{"formula": "the reactant complex of the gas-phase reaction Ru(chd)(CO)2 + SiH3NHSiH3 → RuH(N(SiH3)2)(chd)(CO)2", "case": "singlet; second reactant: a molecular model of an imide bridge; surface modeled: silicon nitride; chd: 1,3-cyclohexadiene", "xc": "r²SCAN-D4//ωB97X-D3(BJ)", "remark": "not checked against measurements", "enthalpy relative to the separated reactants at 298 K [kJ mol⁻¹]": -115.2}
{"formula": "a regular Si-O bond near the interface of SiO2 on the polar faces of 4H-SiC", "case": "0.1 Å into the amorphous SiO2 from interface 1, the Si face, (0001), of 4H-SiC against SiO2, total charge 0, reaction: Si-O + H2 → Si-H + H-O", "xc": "RPBE", "remark": "one path at one site in one model; not checked against measurements", "reverse activation energy [eV]": 0.75}
{"formula": "Si adatom on Si-terminated fluorite CoSi2(311)", "case": "non-reconstructed surface, lowest-γ termination", "xc": "RPBE + transition-state theory with r²SCAN vibrations", "remark": "the same calculation in r2SCAN missed its lab check on pure metals' adatoms; the vibrations may not be converged with the k-points; this ideal face wouldn't be stable in equilibrium", "log10 D_defect (cm²/s) at 300 °C, ⊥ [0-11]": -8.1}
{"formula": "the gas-phase dissociation ScCl3(SMe2) → ScCl3 + Me2S", "xc": "B2GP-PLYP-D3(BJ)//ωB97X-D3(BJ)", "remark": "not checked against measurements", "0 K bond dissociation energy [eV]": 1.47}
{"formula": "neutral Al–O bond hydrolysis in Al(OH)2(H2O)–OAl(OH)2(H2O) (Al2O3 cluster model) in water", "case": "hydrolysis pathway, in pure water, 3 extra water molecules treated explicitly", "xc": "ωB97M-V/SMD//B3LYP-D4", "remark": "this method missed its lab check; includes the metal's uptake of water; the metal may hold too few waters; forms with a further bridge, which can be much lower, were left out", "electronic energy of the reactant complex relative to the isolated reactants [kJ mol⁻¹]": -86.2, "electronic energy change from isolated reactants to the transition state for aluminum–oxygen bond cleavage [kJ mol⁻¹]": -40.0, "ΔE_elec of the product complex vs. separated reactants [kJ mol⁻¹]": -59.4}
{"formula": "amorphous InGaO_x (In/Ga = 2/1)", "case": "O atom (bonded to 2 In and 1 Ga; 2.77 Å from the defect) at interstitial H (charge -1; as H on metal; nearest metals In at 1.8 Å, In at 2.2 Å, Ga at 2.3 Å, In at 2.6 Å and Ga at 3.5 Å)", "xc": "LAK on r²SCAN geometries", "remark": "such values missed their lab check; a learned potential made the glass; usually not the lowest form at this charge; the sign means little, as η is near 1", "¹⁷O QCC (C_Q) [MHz]": -3.16}
{"formula": "β-Ga2O3", "case": "Ga-site vacancy (VGa), charge 0, spin 1/2, on the Ga site with 4 O at a mean 1.84 Å, about C1 symmetry, nucleus: O with 1 O at 1.31 Å and 1 Ga at 1.99 Å, 1.31 Å from the atom with the most spin", "xc": "HSE06", "remark": "this charge is never the stable one", "spin-up minus spin-down p occupation in the atom's PAW sphere [electrons]": 0.307}
{"formula": "AlN with 25% cation-site Y doping in the layered-hexagonal (h-BN-type) phase, layers held planar", "case": "cell and ions relaxed to zero stress, single Al36Y12N48 SQS cell", "xc": "r²SCAN+rVV10", "effective coordination number of Al": 4.1, "mean interatomic distance from Al to its bonded neighbors [Å]": 1.962, "effective coordination number of Y": 4.7, "mean interatomic distance from Y to its bonded neighbors [Å]": 2.235, "effective coordination number of N": 3.9, "mean interatomic distance from N to its bonded neighbors [Å]": 2.000}
{"formula": "monoclinic ZrO2", "case": "O–O complex (O_i–O_i), charge +1, spin 1/2, about C1 symmetry, nucleus: O with 1 O at 1.45 Å and 3 Zr at 2.19 to 2.30 Å, part of the defect, 4.73 Å from the atom with the most spin", "xc": "r²SCAN on HSE06 geometries", "remark": "in a test radical the isotropic part was over 25% off the all-electron value", "isotropic hyperfine parameter a for ¹⁷O [MHz]": 0.09, "A_dip(¹⁷O) (A∥ = A_iso + 2A_dip) [MHz]": -0.09}
{"formula": "electron ionization of gaseous Co(SiCl3)(CO) with neutral loss of Co(SiCl3) to leave CO⁺ and 2 free electrons", "xc": "B2GP-PLYP-D3(BJ)//ωB97X-D3(BJ)", "remark": "not checked against measurements", "thermodynamic energy threshold E_thr at 0 K [eV]": 15.56}
{"formula": "electron-impact ion-pair formation from gas-phase AlH(CF3) yielding AlH⁺ and CF3⁻", "xc": "B2GP-PLYP-D3(BJ)//ωB97X-D3(BJ)", "remark": "not checked against measurements", "thermodynamic energy threshold E_thr at 0 K [eV]": 8.33}
{"formula": "Mo(CO)6 adsorbate on hexagonal La2O3(0001) bearing 10.0 OH per nm² from hydroxylation", "case": "molecularly adsorbed at 0.83 per nm²", "xc": "r²SCAN+rVV10", "remark": "one of several forms of this termination; the surface is metastable, as it has a lower form; a bond of the surface opens", "closest bonding distance of adsorbate O to surface La [Å]": 2.50, "closest bonding distance of adsorbate C to surface La [Å]": 3.03, "closest bonding distance of adsorbate C to surface O [Å]": 1.30, "shortest H···O hydrogen-bond distance (surface O-H donor) [Å]": 2.16, "largest change in Mo-C bond length on adsorption [Å]": 0.190, "largest change in C-O bond length on adsorption [Å]": 0.146}
{"formula": "Si DB with three Si nearest neighbours near the interface of Si(001)/SiO2/HfO2", "case": "interface 4 (lower Si(001) face in contact with SiO2), 0.7 Å into the Si", "xc": "HSE06", "remark": "one site in one model; this method missed its lab check", "Fermi-contact term A_iso for Si-29, atom of highest spin density, q = 0 [MHz]": -261.4}
{"formula": "one Pt atom on free-standing monolayer 1H-TaS2 with one S vacancy in the upper face", "xc": "r²SCAN+rVV10 on rev-vdW-DF2 geometries", "remark": "this method missed its lab check; noisy, as this method makes the sheet falsely magnetic", "maximum binding energy over all sites, relative to the free atom (positive = bound) [eV]": 6.17, "saddle-point energy for permeation relative to the free atom [eV]": -3.10, "relative energy of the deepest site (zero: adatom on pristine sheet) [eV]": -2.43, "energy of the penetration transition state referenced to the adatom on the pristine sheet [eV]": 0.64}
{"formula": "3C-SiC", "sg": "F-43m", "case": "Ga on C's site, charge +2, 3 unpaired electrons, no free-carrier scattering, 1e20 defects/cm³", "xc": "HSE06 (partly with r²SCAN force constants) + T-matrix and Boltzmann transport", "remark": "the same calculation in r2SCAN missed its lab check on dopants that give free carriers; the defect's scattering is probably a little low; leaves out scattering by the defect's spin or reorientation; may not be converged in the phonon mesh; from a small supercell, whose images affect the defect strongly", "lattice thermal conductivity at room temperature with a boundary scattering length of 20 nm [W/(m K)]": 29.2, "lattice thermal conductivity at room temperature with a boundary scattering length of 100 nm [W/(m K)]": 62.4, "lattice thermal conductivity at room temperature with a boundary scattering length of 1000 nm [W/(m K)]": 101}
{"formula": "ZnInGaO4", "sg": "#160", "case": "In-site Ba (BaIn), μ_i = μ_i(pure element) for every species", "xc": "r²SCAN with HSE06 band edges", "remark": "not checked against measurements", "ΔH_f (E_F = E_VBM + E_g/2) [eV]": 0.83, "lowest-formation-energy charge state at midgap [e]": -1}
{"formula": "reaction Ru(CH3C(CH)CHC(CH2)CH3)(dmpd)* → Ru(dmpd)* + CH3C(CH)CHC(CH2)CH3* on Ru(10-15)", "case": "dmpd: 2,4-dimethylpentadienyl", "xc": "harmonic transition-state theory on RPBE//rev-vdW-DF2", "remark": "the barrier may be far too high, as the path may not begin at the reactant's lowest pose", "log10 of the forward rate coefficient in s⁻¹ at 200 °C": 5.1, "log10 of the forward rate coefficient in s⁻¹ at 300 °C": 6.6, "log10 of the forward rate coefficient in s⁻¹ at 400 °C": 7.7, "log10 k_b (s⁻¹ per site, unit coverages) at 300 °C": 0.5}
{"formula": "pair of neutral Mn and Tc atoms in vacuum", "case": "lowest-lying state found, measured from the free-atom dissociation limit", "xc": "scalar-relativistic CCSD(T)", "remark": "not checked against measurements", "interaction potential at an internuclear distance of 0.7 Å [eV]": 529.7, "interaction potential at an internuclear distance of 0.8 Å [eV]": 293.1, "interaction potential at an internuclear distance of 0.9 Å [eV]": 168.1, "interaction potential at an internuclear distance of 1 Å [eV]": 98.55, "interaction potential at an internuclear distance of 1.1 Å [eV]": 57.71, "interaction potential at an internuclear distance of 1.3 Å [eV]": 18.02}
{"formula": "C49 TiSi2", "sg": "Cmcm", "xc": "r²SCAN + spin-orbit coupling", "remark": "not checked against measurements", "combined area of the spin-up and spin-down Fermi surfaces [Å⁻²]": 13.4, "v_F (Fermi-surface average) [×10⁵ m/s]": 5.10, "density of states at the Fermi level [states/(eV atom)]": 0.249}
{"formula": "pair of neutral Kr and Tc atoms in vacuum", "case": "positive sign corresponds to δ+ on Tc, lowest electronic state obtained", "xc": "scalar-relativistic r²SCAN", "net electric dipole at a pair distance of 2.2 Å [D]": -3.57, "net electric dipole at a pair distance of 2.4 Å [D]": -3.14, "net electric dipole at a pair distance of 2.6 Å [D]": -2.66, "net electric dipole at a pair distance of 2.8 Å [D]": -2.16, "net electric dipole at a pair distance of 3 Å [D]": -1.69}
{"formula": "aqueous conversion of [Cu(C2H7NO)(OH)(H2O)2]⁺ (square pyramidal, doublet, ligand bound by 1 alcohol OH and 1 amine N, protonated at coordinated alcohol O) to [Cu(C2H6NO)(H2O)3]⁺ (square pyramidal, doublet, ligand bound by 1 alcohol O and 1 amine N)", "case": "balanced by liquid water; ligand, in any protonation state: ethanolamine", "xc": "ωB97M-V/SMD//B3LYP-D4 with 12 explicit outer waters and a learned potential's vibrations", "remark": "not checked against measurements; unsure by about 10 kJ/mol", "ΔG⦵ at 25 °C [kJ mol⁻¹]": 3.0}
{"formula": "CaHgSn", "sg": "P63mc", "case": "r2SCAN structure", "xc": "r²SCAN + Boltzmann transport with a constant relaxation time", "remark": "this method missed its lab check on Hall coefficients for a constant mean free path; a component's sign depends on the scattering that is assumed; so anisotropic that a polycrystal's value can lie far from the mean", "ordinary Hall effect (OHE) coefficient in a weak a-axis magnetic field at 295 K (negative for electrons) [×10⁻¹⁰ m³/C]": 17.2, "ordinary part of the weak-field Hall coefficient at 295 K for H//c (R_H < 0 if electron-like) [×10⁻¹⁰ m³/C]": -36.9, "direction-averaged initial slope dρ_H/dB of the ordinary Hall resistivity at 295 K (negative if electron-like) [×10⁻¹⁰ m³/C]": -0.793}
{"formula": "pair of neutral Cd and Re atoms in vacuum", "case": "state: lowest found, ratio: interaction energy / unscreened nuclear repulsion energy", "xc": "scalar-relativistic r²SCAN", "remark": "not checked against measurements; lacks spin-orbit coupling, which matters here", "ratio of the interatomic potential to the unscreened nuclear Coulomb repulsion at 1.8 Å": 0.000350, "ratio of the interatomic potential to the unscreened nuclear Coulomb repulsion at 2 Å": 0.000168, "ratio of the interatomic potential to the unscreened nuclear Coulomb repulsion at 2.2 Å": 6.95e-05, "ratio of the interatomic potential to the unscreened nuclear Coulomb repulsion at 2.4 Å": 2.41e-05, "ratio of the interatomic potential to the unscreened nuclear Coulomb repulsion at 2.6 Å": 2.8e-06, "ratio of the interatomic potential to the unscreened nuclear Coulomb repulsion at 2.8 Å": -8.02e-06}
{"formula": "NH3 adsorbed on α-quartz SiO2(10-10) with 7.6 vicinal silanols per nm²", "case": "coverage 0.76 per nm², intact", "xc": "r²SCAN+rVV10", "remark": "this method missed its lab check", "energy of adsorption, negative when adsorption is favorable [eV]": -0.75}